Calculated properties

We ran r²SCAN+rVV10 on the band of the free N-H stretch of hydrogen-bonded NH2 bonded to Si (the higher in wavenumber of 2 such; one mode per cell) at the reacting site before the step N-H* + N-Hf(NH2)3* → (N)2Hf(NH2)2* + NH3 (earlier: HfCl4 binds at N-H and loses Cl as HCl, then NH3 replaces the grafted group's Cl with NH2, releasing HCl (three times)) on (0001) surface of β-Si<sub>3</sub>N<sub>4</sub> bearing 6.0 NH<sub>2</sub> and 6.0 NH per square nanometer (in-plane cell area of 1.5 nm²) (remark: such values missed their lab check in r2SCAN+rVV10) and found that its harmonic wavenumber is 3558 cm-1 and its harmonic wavenumber with D in place of H is 2609 cm-1.

We ran r²SCAN+rVV10 on the band of the Si-O stretch of OH bonded to Si (mixed with the motion of the slab's own bonds; bend of OH bonded to Si; the lower in wavenumber of 2 such; 2 modes per cell) at the reacting site after the step Mg-O-H* + HfCl4 → Mg-O-HfCl3* + HCl (earlier: MgCp2 binds at O-H and loses Cp as CpH, then H2O replaces the grafted group's Cp with OH, releasing CpH) on α-cristobalite SiO2(101) with 4.9 single silanols per nm² (1.6 nm² cell) (remark: such values missed their lab check in r2SCAN+rVV10; the product may have lower forms) and found that its harmonic wavenumber (intensity-weighted mean) is 927 cm-1 and its harmonic wavenumber with D in place of H is 923 cm-1.

When the band of the skeletal bend at CH bonded to two C and Ru (mixed with the bend of CH bonded to two C and Ru; the highest in wavenumber of 4 such; 2 modes per cell) at the reacting site after the step RuCp2 → C10H9Ru* + H* (RuCp2 dissociates at a C-H bond of a ring) on bare Ru(0001) (1.0 nm² cell) is calculated with DFT-PBEsol (remark: such values missed their lab check in r2SCAN+rVV10; the product may have lower forms), the harmonic wavenumber (intensity-weighted mean) is 812 cm-1.

We ran rev-vdW-DF2 on the band of the O-H stretch of hydrogen-bonded OH bonded to two Al (the higher in wavenumber of 2 such; one mode per cell) at the reacting site before the step O-H* + O-Hf(OH)3* → (O)2Hf(OH)2* + H2O (earlier: HfCl4 binds at O-H and loses Cl as HCl, then H2O replaces the grafted group's Cl with OH, releasing HCl (three times)) on hydroxylated α-Al<sub>2</sub>O<sub>3</sub>(0001) (15.3 bridging OH/nm²) (in-plane cell area of 1.4 nm²) (remark: such values missed their lab check in r2SCAN+rVV10) and found that its harmonic wavenumber is 3532 cm-1.

We ran HSE06 at r²SCAN's lattice on the Zr<sub>Y</sub>–H<sub>i</sub> pair in bixbyite yttrium oxide (charge 0, C1 symmetry, local vibrational mode: the 3rd highest of 3) and found that its harmonic wavenumber is 945 cm-1.

We ran r²SCAN+rVV10 on a loss peak (mostly the O-H stretch of OH bonded to Ga) in the infrared difference spectrum (after less before, reacting groups only, field normal to the surface, 20 cm-1 line width) of the step O-SiH3* + H2O → O-SiH2(OH)* + H2 (earlier: SiH3(NiPr2) binds at O-H and loses NiPr2 as HNiPr2) on amorphous InGaZnO<sub>4</sub> slab bearing 6.9 OH per square nanometer of surface (in-plane cell area of 1.2 nm²) (remark: such values missed their lab check in r2SCAN+rVV10; one small patch, and a learned potential made the glass; the product may have lower forms) and found that its harmonic wavenumber is 3807 cm-1.

We ran DFT-PBEsol on the band of the bend of OH bonded to two Hf (mixed with the antisymmetric Hf-O stretch of O bonded to two Hf; the 4th highest in wavenumber of 5 such; one mode per cell) at the reacting site before the step O-HfCl3* + H2O → O-HfCl2(OH)* + HCl (earlier: HfCl4 binds at O-H and loses Cl as HCl) on amorphous HfO<sub>2</sub> slab bearing 6.7 OH per square nanometer of surface (in-plane cell area of 1.2 nm²) (remark: such values missed their lab check in r2SCAN+rVV10; one small patch, and a learned potential made the glass) and found that its harmonic wavenumber is 812 cm-1.

When the band of the symmetric C-H stretch of CH3 bonded to C (2 modes per cell) at the reacting site after the step Ru(dmbd)(CO)3 → Ru(dmbd)(CO)2* + CO* (dmbd = 2,3-dimethylbutadiene) on bare Mo(110) (1.1 nm² cell) is calculated with DFT-PBEsol (remark: such values missed their lab check in r2SCAN+rVV10; the product may have lower forms), the harmonic wavenumber (intensity-weighted mean) is 2938 cm-1.

When the Zn<sub>Ga</sub>–F<sub>i</sub> pair in gallium nitride (charge 0, C1 symmetry, local vibrational mode: the highest of 2, mainly a stretch of N-F) is calculated with DFT-r2SCAN (remark: the structure may be metastable in r2SCAN; may lie within the host's longitudinal optical band), the harmonic wavenumber is 766 cm-1, the harmonic wavenumber (72-site cell, one k-point) is 771 cm-1 and the harmonic wavenumber (¹⁵N in place of ¹⁴N at an N 1.52 Å from the defect's F) is 759 cm-1.

When Ti on Hf's site next to interstitial H in HfZrO4 in Pc (polar orthorhombic phase, Hf and Zr in alternate (001) planes, charge 0, C1 symmetry, local vibrational mode: the 2nd highest of 3, a bend or wag of H across its bond to O) is calculated with PBEsol at r²SCAN's lattice, the harmonic wavenumber is 848 cm-1.

We ran PBEsol at r²SCAN's lattice on the Si<sub>Ga</sub>–v<sub>Ga</sub> pair in gallium phosphide (charge -2, Cs symmetry, local vibrational mode: the highest of 4, mainly a stretch of P-Si) and found that its harmonic wavenumber (64-site cell, one k-point) is 469 cm-1.

We ran DFT-PBEsol on the band of the Mo-O stretch of O bonded to Ir and Mo (one mode per cell) at the reacting site after the step MoO2Cl* → MoO2* + Cl* (earlier: MoO2Cl2 dissociates at its bond to Cl) on pristine Ir(111) slab (in-plane cell area of 1.0 nm²) (remark: such values missed their lab check in r2SCAN+rVV10; the product may have lower forms) and found that its harmonic wavenumber is 756 cm-1.

We ran DFT-PBEsol on the band of the bend of SiH bonded to Ge and two Si (2 modes per cell) at the reacting site before the step Br* + H* → HBr(g) (at two bonded surface atoms (Ge-Br and Ge-H)) on otherwise H-terminated Si(110) (in-plane cell area of 1.3 nm²) and found that its harmonic wavenumber (intensity-weighted mean) is 586 cm-1.

When the H<sub>i</sub>–H<sub>i</sub> pair in cadmium telluride (charge 0, D2d symmetry, local vibrational mode: the 2nd highest of 5, mainly a rattling of the whole H2 molecule, 2-fold degenerate) is calculated with PBEsol at r²SCAN's lattice, the harmonic wavenumber (64-site cell, one k-point) is 452 cm-1.

When a gain peak (mostly the Si-H stretch of SiH2 bonded to C and Si) in the infrared difference spectrum (after less before, reacting groups only, field normal to the surface, 20 cm-1 line width) of the step SiH3CH3(g) → SiH2CH3* + H* (at the two atoms of one dimer (bare Si and bare Si)) on bare Si<sub>0.25</sub>Ge<sub>0.75</sub>(001)-2×1 (in-plane cell area of 2.5 nm²) is calculated with r²SCAN+rVV10 (remark: the product may have lower forms), the harmonic wavenumber is 2193 cm-1.

We ran DFT-r2SCAN on the v<sub>N</sub>–H<sub>i</sub> pair in aluminum nitride (charge -1, C1 but nearly Cs symmetry, local vibrational mode: the highest of 3) and found that its harmonic wavenumber is 2153 cm-1 and its harmonic wavenumber (D in place of the defect's H) is 1536 cm-1.

When the band of the bend of CH bonded to two C and W (mixed with the C-C stretch of CH bonded to two C and W; the 7th highest in wavenumber of 7 such; 3 modes per cell) at the reacting site after the step aniline → NHPh* + H* (aniline dissociates at a bond to H) on pristine W(110) slab (in-plane cell area of 1.1 nm²) is calculated with r²SCAN+rVV10 (remark: such values missed their lab check in r2SCAN+rVV10; the product may have lower forms), the harmonic wavenumber (intensity-weighted mean) is 715 cm-1.

We ran DFT-r2SCAN on P on Ge's site next to a vacancy of Ge in alpha-quartz GeO2 in P3121 (charge -1, C1 symmetry, local vibrational mode: the 5th highest of 6 found about its light atoms, in a phonon gap) (remark: its lab check passed, but had no case like this; further local modes may be missing; may lie within the host's longitudinal optical band) and found that its harmonic wavenumber is 633 cm-1.